## PtSnS2Te2, 2D form
PBEsol results
remark: doubtful
conduction band minimum below the vacuum level: 4.3 eV

## BiInSe3, sheet, +0.75% biaxial strain in its plane
TPSS results
remark: doubtful
conduction band minimum below the vacuum level: 4.6 eV